Within rigid-ion Morse (force field), cubic SrTiO3 (Pm-3m) (+2% biaxial strain in the (001) plane, other dimensions held) is found to have a strain energy of 10.69 meV per atom and a half-trace of the in-plane stress tensor (compression negative) of 6.713 GPa.
BiBa4Sb (I4mm, no. 107) (under biaxial strain of -3% in the (001) plane, other dimensions fixed) was studied in AM05, where its strain energy equals 14.46 meV per atom and its half-trace of the in-plane stress tensor (compression negative) equals -1.909 GPa.
SiS2 (P21/c, no. 14) (+1% (100) biaxial strain) was studied in PBE+D3(BJ), where its strain energy equals 0.877 meV per atom and its half-trace of the in-plane stress tensor (compression negative) equals 0.613 GPa.
Within GGA-PBE, SnSiO4 (C2, no. 5) (-1.5% (100) biaxial strain) is found to have a strain energy of 1.816 meV per atom and a half-trace of the in-plane stress tensor (compression negative) of -0.767 GPa.
Ag2ZnGeS4 (I-4) (+1.5% biaxial strain in the (001) plane, other dimensions held) was studied in PET-OMat-S (machine-learned potential), where its strain energy equals 3.870 meV per atom and its half-trace of the in-plane stress tensor (compression negative) equals 1.813 GPa.
Ag3Cu3N2 (P-4m2) (+1.5% uniaxial strain along [110], other dimensions held) was studied in PET-OMat-S (machine-learned potential), where its strain energy equals 1.441 meV per atom and its tension-positive uniaxial stress equals 1.771 GPa.
Within MACE-MPA-0 (machine-learned potential), rock-salt AlN (+1% (111) biaxial strain) is found to have a strain energy of 3.403 meV per atom and a half-trace of the in-plane stress tensor (compression negative) of 6.401 GPa.
high-temperature clinoenstatite (MgSiO3) (C2/c) (-1% uniaxial strain along [010]) was studied in rigid-ion Morse (force field), where its strain energy equals 0.305 meV per atom and its tension-positive uniaxial stress equals -0.866 GPa.
B3PAs2 (Imm2) (+0.8% biaxial strain in the (100) plane) was studied in PET-MAD-S 1.6 (machine-learned potential), where its strain energy equals 1.842 meV per atom and its half-trace of the in-plane stress tensor (compression negative) equals 2.817 GPa.
ferroelectric LiTaO3 (R3c) (+1.5% uniaxial strain along [11-20]) was studied in GGA-PBE, where its strain energy equals 1.422 meV per atom and its tension-positive uniaxial stress equals 2.831 GPa.
Within r²SCAN, PbSrTi2O6 (Fm-3m) (+2% uniaxial strain along [001]) is found to have a strain energy of 3.618 meV per atom and a tension-positive uniaxial stress of 4.904 GPa.
Within PET-MAD-S 1.6 (machine-learned potential), Zr3HfN4 (P4/mmm, no. 123) (under biaxial strain of +2.4% in the (001) plane, other dimensions fixed) is found to have a strain energy of 22.22 meV per atom and a half-trace of the in-plane stress tensor (compression negative) of 11.57 GPa.
Cd6SSe2Te3 (Cm, no. 8) (-0.75% (001) biaxial strain) was studied in Stillinger-Weber (force field), where its strain energy equals 0.900 meV per atom and its half-trace of the in-plane stress tensor (compression negative) equals -0.647 GPa.
Within MACE-MPA-0 (machine-learned potential), an atomically thin sheet of BiInPBr (biaxially strained in plane by +1%) is found to have a strain energy of 0.818 meV per atom and a mean in-plane stress (σxx + σyy)/2 (negative in compression) of 0.358 N/m.
Within PET-MAD-S 1.6 (machine-learned potential), an atomically thin sheet of SnSb2Te4 (uniaxial strain of +1.5% in the sheet plane, transverse to the shortest primitive vector) is found to have a strain energy of 0.889 meV per atom and a uniaxial membrane stress (negative in compression) of 0.796 N/m.
Within PET-MAD-S 1.6 (machine-learned potential), a sheet of WSeTe (+1.2% biaxial strain in its plane) is found to have a strain energy of 3.071 meV per atom and a mean in-plane stress (σxx + σyy)/2 (negative in compression) of 1.179 N/m.
Within PET-MAD-S 1.6 (machine-learned potential), In3GaSb4 (P3m1) (+3% biaxial strain in the (0001) plane) is found to have a strain energy of 16.97 meV per atom and a half-trace of the in-plane stress tensor (compression negative) of 2.590 GPa.
CaZnO2 (P-4m2) (+1.5% biaxial strain in the (001) plane) was studied in MACE-MPA-0+D3(BJ) (machine-learned potential), where its strain energy equals 3.050 meV per atom and its half-trace of the in-plane stress tensor (compression negative) equals 3.012 GPa.
Within GFN1-xTB (tight binding), a sheet of W3S4Se2 (-1.5% uniaxial strain along a shortest lattice vector) is found to have a strain energy of 2.470 meV per atom and a uniaxial membrane stress (negative in compression) of -1.788 N/m.
SiGe7 (P-43m) (-1.5% biaxial strain in the (001) plane) was studied in SevenNet-l3i5 (machine-learned potential), where its strain energy equals 3.512 meV per atom and its half-trace of the in-plane stress tensor (compression negative) equals -1.630 GPa.
Within SevenNet-0 (machine-learned potential), alpha-Si3N4 (-1.5% (0001) biaxial strain) is found to have a strain energy of 6.664 meV per atom and a half-trace of the in-plane stress tensor (compression negative) of -6.848 GPa.
W3MoO12 (Amm2) (-3% uniaxial strain along [100], other dimensions held) was studied in PET-MAD-S 1.6 (machine-learned potential), where its strain energy equals 11.91 meV per atom and its tension-positive uniaxial stress equals -9.327 GPa.
Within rSCAN, TiZrHf2O8 (P-4m2, no. 115) (+2.4% (001) biaxial strain) is found to have a strain energy of 13.57 meV per atom and a half-trace of the in-plane stress tensor (compression negative) of 7.101 GPa.
Cu8PdMg3 (P-4m2, no. 115) (strained +4.5% in shear between [100] and [001]) was studied in EAM (force field), where its strain energy equals 4.211 meV per atom and its σ_shear equals 2.034 GPa.
Within GGA-PBE, rock-salt SnSe (+2.4% (110) biaxial strain) is found to have a strain energy of 8.828 meV per atom and a half-trace of the in-plane stress tensor (compression negative) of 2.065 GPa.
HgCdS2 (P3m1, no. 156) (under uniaxial strain of -1% in the [0001] direction) was studied in GGA-PBE, where its strain energy equals 0.464 meV per atom and its tension-positive uniaxial stress equals -0.563 GPa.
Within PET-MAD-S 1.6 (machine-learned potential), Sc2Ca2CAs2 (P-6m2, no. 187) (under uniaxial strain of +3.6% in the [0001] direction) is found to have a strain energy of 9.963 meV per atom and a tension-positive uniaxial stress of 3.582 GPa.
Within PET-OMat-S (machine-learned potential), Hg4S2SeTe (P3m1, no. 156) (-3% (11-20) biaxial strain) is found to have a strain energy of 10.03 meV per atom and a half-trace of the in-plane stress tensor (compression negative) of -1.634 GPa.
BN (F-43m, no. 216) (+3% strain along the [111] axis, no transverse cell relaxation) was studied in PBE+D4, where its strain energy equals 15.16 meV per atom and its tension-positive uniaxial stress equals 27.00 GPa.
Within GGA-PBE, LaSi2NbO8 (I-4m2, no. 119) (+1.5% (001) biaxial strain) is found to have a strain energy of 4.122 meV per atom and a half-trace of the in-plane stress tensor (compression negative) of 3.814 GPa.
Within GGA-PBE, Zr3Si3N8 (P-6) (+1.6% biaxial strain in the (0001) plane) is found to have a strain energy of 5.843 meV per atom and a half-trace of the in-plane stress tensor (compression negative) of 4.647 GPa.
GeSiO4 (Cmmm, no. 65) (under uniaxial strain of -2% in the [100] direction) was studied in rigid-ion Morse (force field), where its strain energy equals 4.066 meV per atom and its tension-positive uniaxial stress equals -7.518 GPa.